Computed values

Q: What does rVV10 give for a sheet of AuHO2 (space group Pmn21) (1 layer)?
A: The cleavage energy is 0.5 J/m².

Q: What does rVV10 give for a freestanding sheet of TiPBr (space group P3m1) (layer count 3)?
A: The cleavage energy is 0.4 J/m².